First-principles data

Formula; Symmetry; Theory; Largest sphere-integrated spin magnetisation [μB]
CrNbTe4; P2/m; r²SCAN+rVV10; 2.95